Simulation summary

Formula	Space group	Theory	Result
C18H12ClN2O2Rh	P-1	r2SCAN+rVV10	electron mass (at 15° from the normal to the ac plane) 2.0 m_e; electron mass (at 14° from a) 10 m_e; electron mass (at 5° from the normal to the ab plane) 41 m_e
Pb3Zn3PoO6(PO4)2	P321	DFT-r2SCAN	electron mass (in the ab plane) 23 m_e; electron mass (along c) 19 m_e
La3SbN2	Pmmn	DFT-r2SCAN	electron mass (along a) 0.12 m_e; electron mass (along c) 0.24 m_e; electron mass (along b) 1.1 m_e
Cs2CaCu2Cl6	C2/m	r2SCAN+rVV10	electron mass (along b) 0.42 m_e; electron mass (at 6° from a) 0.48 m_e; electron mass (at 6° from the normal to the ab plane) 0.68 m_e
KTlSnF6	P-31c	DFT-r2SCAN	electron mass (in the ab plane) 1.0 m_e; electron mass (along c) 0.56 m_e
K2Au2NpSe4	C2/m	r2SCAN+rVV10	electron mass (at 9° from the normal to the bc plane) 3.7 m_e; electron mass (along b) 6.4 m_e; electron mass (at 9° from c) 11 m_e
K3NaTh2O6	C2/c	DFT-r2SCAN	electron mass (at 4° from the normal to the ab plane) 0.52 m_e; electron mass (across that direction) 0.49 m_e
ZnIBr2	P1	r2SCAN+rVV10	electron mass (at 18° from the normal to the ac plane) 2.1 m_e; electron mass (at 7° from a) 7.7 m_e
TlAuBr2Cl2	C2/c	r2SCAN+rVV10	electron mass (at 6° from a) 2.5 m_e; electron mass (along b) 8.4 m_e; electron mass (at 6° from the normal to the ab plane) 13 m_e
K8H3Cl4F	R-3m	r2SCAN+rVV10	electron mass (in the ab plane) 0.65 m_e; electron mass (along c) 0.60 m_e
AgAlP2O7	P21/c	DFT-r2SCAN	electron mass (at 8° from a) 0.49 m_e; electron mass (along b) 0.59 m_e; electron mass (at 8° from the normal to the ab plane) 0.63 m_e
Rb2PbF4	Pbam	DFT-r2SCAN	electron mass (along c) 0.60 m_e; electron mass (along a) 1.1 m_e; electron mass (along b) 4.5 m_e
Rb2Tb2PuS6	C2/m	r2SCAN+rVV10	electron mass (along a) 22 m_e; electron mass (along b) 49 m_e
CaAcAlS4	P21/m	DFT-r2SCAN	electron mass (along c) 0.38 m_e; electron mass (normal to the bc plane) 0.51 m_e; electron mass (along b) 0.71 m_e
CaFe3O(PO4)3	P21/m	r2SCAN+U	electron mass (along b) 1.3 m_e
Ca2Ag2F7	C2/m	DFT-r2SCAN	electron mass (at 19° from c) 8.7 m_e; electron mass (along b) 20 m_e; electron mass (at 19° from the normal to the bc plane) 25 m_e
Na3NiCr2S6	C2/m	DFT-r2SCAN	electron mass (at 7° from a) 5.9 m_e; electron mass (along b) 12 m_e; electron mass (at 7° from the normal to the ab plane) 12 m_e
RbVO(PO4) (rubidium vanadyl phosphate)	P212121	r2SCAN+U	electron mass (along b) 13 m_e; electron mass (along c) 18 m_e; electron mass (along a) 21 m_e
AcPdBr	P-3m1	r2SCAN+rVV10	electron mass (in the ab plane) 2.2 m_e; electron mass (along c) 8.2 m_e
BaNdGaO4	P212121	DFT-r2SCAN	electron mass (along b) 0.86 m_e; electron mass (along c) 0.94 m_e; electron mass (along a) 0.98 m_e
C14H8N2O4	Pc	r2SCAN+rVV10	electron mass (along b) 4.4 m_e
YAg2ScSe4	P2/m	DFT-r2SCAN	electron mass (along b) 0.85 m_e; electron mass (at 3° from the normal to the ab plane) 1.6 m_e; electron mass (at 3° from a) 2.4 m_e
C12H20	P-1	r2SCAN+rVV10	electron mass (at 17° from the normal to the ab plane) 0.51 m_e; electron mass (at 15° from b) 0.98 m_e; electron mass (at 16° from a) 1.9 m_e
CsAcMo2O8	P-3m1	DFT-r2SCAN	electron mass (in the ab plane) 1.5 m_e; electron mass (along c) 6.8 m_e
C15H17N5O2	P-1	r2SCAN+rVV10	electron mass (along a) 3.9 m_e
C12H4Cl8CrN2	C2/c	r2SCAN+rVV10	electron mass (at 2° from c) 2.8 m_e; electron mass (along b) 16 m_e; electron mass (at 2° from the normal to the bc plane) 16 m_e
Cu2HfTe2S	C2/m	DFT-r2SCAN	electron mass (along b) 0.44 m_e; electron mass (at 3° from the normal to the bc plane) 1.3 m_e; electron mass (at 3° from c) 3.4 m_e
AgUVO6	P21/c	DFT-r2SCAN	electron mass (along b) 3.6 m_e; electron mass (along c) 5.7 m_e
Rb2LiCrCl6	P-3m1	r2SCAN+U+rVV10	electron mass (in the ab plane) 2.8 m_e
RbNaAgBi	P21/m	r2SCAN+rVV10	electron mass (along b) 0.13 m_e; electron mass (along a) 0.62 m_e; electron mass (normal to the ab plane) 0.78 m_e
C8H9ClO2	Pnma	r2SCAN+rVV10	electron mass (along c) 2.5 m_e; electron mass (along a) 3.9 m_e
Fe(OH)Cl	P21/c	r2SCAN+U+rVV10	electron mass (at 3° from c) 15 m_e; electron mass (along b) 22 m_e